Formula  Symmetry  Functional  Result
CaScHfPt2  I-4m2  r2SCAN meta-GGA  interband imaginary permittivity ε″ at 3 eV 5.8; interband imaginary permittivity ε″ at 5 eV 9.1
Ca$_2$PtAu  Fm-3m, #225  r2SCAN meta-GGA  interband imaginary permittivity ε″ at 0.5 eV 2.2; interband imaginary permittivity ε″ at 0.75 eV 1.9; interband imaginary permittivity ε″ at 1 eV 3.6; interband imaginary permittivity ε″ at 1.25 eV 7.3; interband imaginary permittivity ε″ at 1.5 eV 15; interband imaginary permittivity ε″ at 2 eV 18
Mg$_5$Au$_4$Zn$_2$  C2/m, #12  r2SCAN meta-GGA  interband imaginary permittivity ε″ at 3 eV 9.2; interband imaginary permittivity ε″ at 5 eV 2.9
Hf$_5$NbRh$_4$  P4/mmm, #123  r2SCAN meta-GGA  interband imaginary permittivity ε″ at 0.5 eV 78; interband imaginary permittivity ε″ at 0.75 eV 52; interband imaginary permittivity ε″ at 1 eV 38; interband imaginary permittivity ε″ at 1.25 eV 28; interband imaginary permittivity ε″ at 1.5 eV 22; interband imaginary permittivity ε″ at 2 eV 13
SrAu$_3$Zn$_2$  Cmcm, #63  r2SCAN meta-GGA  interband imaginary permittivity ε″ at 3 eV 6.9; interband imaginary permittivity ε″ at 5 eV 4.9
La$_8$Ir$_3$  R-3, #148  r2SCAN meta-GGA  interband imaginary permittivity ε″ at 3 eV 12; interband imaginary permittivity ε″ at 5 eV 7.3
YPd$_2$Sn  P6$_3$/mmc, #194  r2SCAN meta-GGA  interband imaginary permittivity ε″ at 3 eV 9.8; interband imaginary permittivity ε″ at 5 eV 9.7
chromium dihydride (CrH$_2$)  I4/mmm, #139  r2SCAN meta-GGA  interband imaginary permittivity ε″ at 3 eV 9.2; interband imaginary permittivity ε″ at 5 eV 5.4
Ca6In5Ge  Cmmm  r2SCAN meta-GGA  interband imaginary permittivity ε″ at 3 eV 9.2; interband imaginary permittivity ε″ at 5 eV 4.8
Sc$_3$AgGa$_2$  P-3m1, #164  r2SCAN meta-GGA  interband imaginary permittivity ε″ at 3 eV 13; interband imaginary permittivity ε″ at 5 eV 8.6
YZnAl$_2$  Cmcm, #63  r2SCAN meta-GGA  interband imaginary permittivity ε″ at 0.5 eV 59; interband imaginary permittivity ε″ at 0.75 eV 39; interband imaginary permittivity ε″ at 1 eV 31; interband imaginary permittivity ε″ at 1.25 eV 31; interband imaginary permittivity ε″ at 1.5 eV 31; interband imaginary permittivity ε″ at 2 eV 27
BaSrAg$_2$O$_4$  I4/mmm, #139  r2SCAN meta-GGA  interband imaginary permittivity ε″ at 0.5 eV 0.01; interband imaginary permittivity ε″ at 0.75 eV 0.01; interband imaginary permittivity ε″ at 1 eV 0.13; interband imaginary permittivity ε″ at 1.25 eV 0.32; interband imaginary permittivity ε″ at 1.5 eV 0.55; interband imaginary permittivity ε″ at 2 eV 0.85
Nd$_2$Co$_2$Al  Immm, #71  r2SCAN meta-GGA  interband imaginary permittivity ε″ at 0.5 eV 45; interband imaginary permittivity ε″ at 0.75 eV 39; interband imaginary permittivity ε″ at 1 eV 39; interband imaginary permittivity ε″ at 1.25 eV 34; interband imaginary permittivity ε″ at 1.5 eV 28; interband imaginary permittivity ε″ at 2 eV 19
Ta$_2$Nb$_3$Mo$_3$  Immm, #71  r2SCAN meta-GGA  interband imaginary permittivity ε″ at 0.5 eV 112; interband imaginary permittivity ε″ at 0.75 eV 49; interband imaginary permittivity ε″ at 1 eV 29; interband imaginary permittivity ε″ at 1.25 eV 26; interband imaginary permittivity ε″ at 1.5 eV 28; interband imaginary permittivity ε″ at 2 eV 25
Ba$_3$Au$_2$Zn$_2$  Immm, #71  r2SCAN meta-GGA  interband imaginary permittivity ε″ at 0.5 eV 67; interband imaginary permittivity ε″ at 0.75 eV 35; interband imaginary permittivity ε″ at 1 eV 29; interband imaginary permittivity ε″ at 1.25 eV 28; interband imaginary permittivity ε″ at 1.5 eV 23; interband imaginary permittivity ε″ at 2 eV 11
SrRhGa$_{11}$  C2/m, #12  r2SCAN meta-GGA  interband imaginary permittivity ε″ at 3 eV 17; interband imaginary permittivity ε″ at 5 eV 5.1